[PBEsol] Ge3Si7 (space group Imm2), at 4 GPa: a-axis lattice constant = 3.835 Å, unit cell dimension b = 3.837 Å, lattice constant c = 27.06 Å, crystal density = 3.457 g/cm³, mean nearest-neighbour distance = 2.337 Å, shortest Si–neighbor distance in the first coordination shell = 2.325 Å
[r2SCAN] ZnCdTe2 (space group P-4m2): a-axis lattice constant = 4.460 Å, lattice constant c = 6.389 Å, crystal density = 5.657 g/cm³, mean nearest-neighbour distance = 2.707 Å, shortest Cd–neighbor distance in the first coordination shell = 2.821 Å, largest Cd–ligand distance in the first coordination shell = 2.821 Å
[PBEsol] Mg6CoNi2 (space group P2), +2% (001) biaxial strain: a-axis lattice constant = 5.223 Å, unit cell dimension b = 13.36 Å, lattice constant c = 5.072 Å, crystal density = 3.497 g/cm³, mean nearest-neighbour distance = 2.622 Å, shortest Co–neighbor distance in the first coordination shell = 2.536 Å
[PBEsol] RuCoSi4 (space group R-3m), 1.5 GPa: a-axis lattice constant = 3.731 Å, lattice constant c = 20.16 Å, crystal density = 5.580 g/cm³, mean nearest-neighbour distance = 2.296 Å, shortest Si–neighbor distance in the first coordination shell = 2.245 Å, largest Si–ligand distance in the first coordination shell = 2.721 Å
[LDA] SnSi3C2Ge2 (space group P3m1), +2% (0001) biaxial strain: a-axis lattice constant = 3.638 Å, lattice constant c = 23.77 Å, crystal density = 4.537 g/cm³, mean nearest-neighbour distance = 2.078 Å, shortest Ge–neighbor distance in the first coordination shell = 2.297 Å, largest Ge–ligand distance in the first coordination shell = 2.385 Å
[PBEsol] MnTe (space group P63/mmc): a-axis lattice constant = 3.988 Å, lattice constant c = 6.240 Å, crystal density = 7.053 g/cm³, mean nearest-neighbour distance = 2.781 Å, shortest Mn–neighbor distance in the first coordination shell = 2.781 Å, largest Mn–ligand distance in the first coordination shell = 3.120 Å [experimental value: a = 4.132, c = 6.712 Å (NiAs type), density 6 g/cm³ (hexagonal, 298 K)]
[r2SCAN] VWC2 (space group Pmm2), -1.5% (001) biaxial strain: a-axis lattice constant = 2.724 Å, unit cell dimension b = 2.831 Å, lattice constant c = 5.026 Å, crystal density = 11.09 g/cm³, mean nearest-neighbour distance = 2.134 Å, shortest W–neighbor distance in the first coordination shell = 2.162 Å
[PBEsol] Zr4IrCu3 (space group P4/mmm): a-axis lattice constant = 6.470 Å, lattice constant c = 3.244 Å, crystal density = 9.146 g/cm³, mean nearest-neighbour distance = 2.803 Å
[PBEsol] SiO2 (space group C2), -3% uniaxial deformation along [010]: a-axis lattice constant = 7.735 Å, unit cell dimension b = 11.63 Å, lattice constant c = 4.960 Å, crystal density = 1.958 g/cm³, mean nearest-neighbour distance = 1.620 Å, shortest O–neighbor distance in the first coordination shell = 1.610 Å [experimental value: unstrained SiO2 (phase not stated): density 2.6 g/cm³ (298 K)]
[PBE] zinc-blende SnGe: a-axis lattice constant = 6.206 Å, crystal density = 5.318 g/cm³, mean nearest-neighbour distance = 2.687 Å, shortest Ge–neighbor distance in the first coordination shell = 2.687 Å, largest Ge–ligand distance in the first coordination shell = 2.687 Å
[PBE] NbMn3Ag2C (space group Fd-3m): a-axis lattice constant = 11.76 Å
[rVV10] TaVSn2S6TeSe (space group P3m1), +0.8% (0001) biaxial strain: a-axis lattice constant = 3.656 Å, lattice constant c = 24.24 Å, crystal density = 5.138 g/cm³, mean nearest-neighbour distance = 2.576 Å, shortest S–neighbor distance in the first coordination shell = 2.379 Å, largest S–ligand distance in the first coordination shell = 2.605 Å
[PBE] Sc5InN6 (space group P2/m), -1% uniaxial deformation along [010]: a-axis lattice constant = 5.581 Å, unit cell dimension b = 3.187 Å, lattice constant c = 7.876 Å, crystal density = 5.023 g/cm³, mean nearest-neighbour distance = 2.242 Å, shortest N–neighbor distance in the first coordination shell = 2.218 Å
[PBEsol] 4H-SiC, 4 GPa: a-axis lattice constant = 3.062 Å, lattice constant c = 10.02 Å, crystal density = 3.273 g/cm³, mean nearest-neighbour distance = 1.875 Å, shortest Si–neighbor distance in the first coordination shell = 1.873 Å, largest Si–ligand distance in the first coordination shell = 1.884 Å [experimental value: SiC (4-layer polytype, P63mc) at ambient pressure: density 3.21 g/cm³ (ceramic, sintered, mixed 4H/6H, powder with 0.6 wt% O); SiC (4H, P63mc) at ambient pressure: a = 3.081, c = 10.085 Å]
[PBE+U] Co2AgP2O8 (space group P21/c): a-axis lattice constant = 5.025 Å, unit cell dimension b = 9.849 Å, lattice constant c = 8.051 Å, β (conventional cell) = 126.1 degrees
[PBEsol] ZnGeN2 (space group P3m1), +0.75% (0001) biaxial strain: a-axis lattice constant = 3.196 Å, lattice constant c = 5.270 Å, crystal density = 5.915 g/cm³, mean nearest-neighbour distance = 1.879 Å, largest N–ligand distance in the first coordination shell = 2.077 Å, strain perpendicular to the (0001) plane = -0.363 %